Simulation summary

[transition-state theory on r²SCAN+rVV10] Na monomer on bare GaN(10-10) (remark: this method missed its lab check on barriers; may depend on the cell and k-mesh; the prefactor is assumed, and may be tenfold off; only a scale, as the barrier is under 3 kT): single-path hopping rate in the most favorable direction at 250 °C = 8.1e+11 s⁻¹, single-path hopping rate in the most favorable direction at 400 °C = 1.9e+12 s⁻¹
[transition-state theory on r²SCAN+rVV10] adsorbed Ni monomer on Cu(100) stretched biaxially by 3% (remark: not checked against measurements): single-path hopping rate in the most favorable direction at 25 °C = 1.0 s⁻¹, single-path hopping rate in the most favorable direction at 100 °C = 360 s⁻¹, single-path hopping rate in the most favorable direction at 250 °C = 280000 s⁻¹, single-path hopping rate in the most favorable direction at 400 °C = 1.1e+07 s⁻¹
[transition-state theory on PBEsol with r²SCAN+rVV10's prefactor] one Zn adatom on H/Ge(100)-(2×1) with H–Ge–Ge–H dimers (remark: the same calculation in r2SCAN+rVV10 missed its lab check on barriers): single-path hopping rate in the most favorable direction at 25 °C = 2.6e+08 s⁻¹, single-path hopping rate in the most favorable direction at 100 °C = 1.6e+09 s⁻¹, single-path hopping rate in the most favorable direction at 250 °C = 1.3e+10 s⁻¹, single-path hopping rate in the most favorable direction at 400 °C = 4.3e+10 s⁻¹
[transition-state theory on PBEsol] single W adatom on a 2-ML pseudomorphic Cu film on W(110) (remark: not checked against measurements; the adatom is metastable, as it's lower once it enters or rearranges the surface; the adatom is partly embedded, or the surface buckles under it; probably depends on the cell's size; functionals disagree on its spin; the added element's arrangement is assumed; the prefactor is assumed, and may be tenfold off): single-path hopping rate in the most favorable direction at 25 °C = 32000 s⁻¹, single-path hopping rate in the most favorable direction at 100 °C = 1.9e+06 s⁻¹, single-path hopping rate in the most favorable direction at 250 °C = 2.1e+08 s⁻¹, single-path hopping rate in the most favorable direction at 400 °C = 3e+09 s⁻¹
[transition-state theory on RPBE with r²SCAN+rVV10's prefactor] single gold adatom on platinum (111) subjected to 1.5% in-plane biaxial compression (remark: not checked against measurements; only a scale, as the barrier is under 3 kT): single-path hopping rate in the most favorable direction at 400 °C = 1.1e+11 s⁻¹
[transition-state theory on r²SCAN+rVV10 with RPBE's prefactor] a single Mn adatom on Ni(111) under 1.5% of biaxial tension (remark: not checked against measurements; only a scale, as the barrier is under 3 kT): single-path hopping rate in the most favorable direction at 100 °C = 1.6e+11 s⁻¹, single-path hopping rate in the most favorable direction at 250 °C = 3.2e+11 s⁻¹, single-path hopping rate in the most favorable direction at 400 °C = 4.7e+11 s⁻¹
[transition-state theory on r²SCAN+rVV10] individual Y atom on the (0001) surface of Zn (remark: this method missed its lab check on barriers): single-path hopping rate in the most favorable direction at 25 °C = 3800 s⁻¹, single-path hopping rate in the most favorable direction at 100 °C = 250000 s⁻¹, single-path hopping rate in the most favorable direction at 250 °C = 3e+07 s⁻¹, single-path hopping rate in the most favorable direction at 400 °C = 4.2e+08 s⁻¹
[transition-state theory on RPBE with r²SCAN+rVV10's prefactor] Si monomer on bare ZrN(100) (remark: the same calculation in r2SCAN+rVV10 missed its lab check on barriers; the program warned about an electronic state): single-path hopping rate in the most favorable direction at 25 °C = 1.5e-18 s⁻¹, single-path hopping rate in the most favorable direction at 100 °C = 2.3e-12 s⁻¹, single-path hopping rate in the most favorable direction at 250 °C = 2.4e-05 s⁻¹, single-path hopping rate in the most favorable direction at 400 °C = 0.20 s⁻¹
[transition-state theory on r²SCAN+rVV10 with PBEsol's prefactor] a single Fe adatom on Pd(100) (remark: this method missed its lab check on barriers; the slab's magnetism may be an artefact): single-path hopping rate in the most favorable direction at 25 °C = 1.3e-07 s⁻¹, single-path hopping rate in the most favorable direction at 100 °C = 0.0010 s⁻¹, single-path hopping rate in the most favorable direction at 250 °C = 31 s⁻¹, single-path hopping rate in the most favorable direction at 400 °C = 9200 s⁻¹
[transition-state theory on r²SCAN+rVV10] adsorbed Ta monomer on ML 1T-ZrS2 (remark: this method missed its lab check on barriers; may depend on the cell and k-mesh): single-path hopping rate in the most favorable direction at 25 °C = 7.3e-07 s⁻¹, single-path hopping rate in the most favorable direction at 100 °C = 0.0043 s⁻¹, single-path hopping rate in the most favorable direction at 250 °C = 86 s⁻¹, single-path hopping rate in the most favorable direction at 400 °C = 21000 s⁻¹
[transition-state theory on r²SCAN+rVV10] single Mn adatom on a clean WC(0001) slab terminated by W (remark: this method missed its lab check on barriers; functionals disagree on its spin; only a scale, as the barrier is under 3 kT): single-path hopping rate in the most favorable direction at 250 °C = 1.1e+11 s⁻¹, single-path hopping rate in the most favorable direction at 400 °C = 1.9e+11 s⁻¹
[transition-state theory on r²SCAN+rVV10 with PBEsol's prefactor] a single Ag adatom on Rh(111) (remark: this method missed its lab check on barriers; the slab's magnetism may be an artefact; only a scale, as the barrier is under 3 kT): single-path hopping rate in the most favorable direction at 100 °C = 8.9e+10 s⁻¹, single-path hopping rate in the most favorable direction at 250 °C = 1.9e+11 s⁻¹, single-path hopping rate in the most favorable direction at 400 °C = 2.9e+11 s⁻¹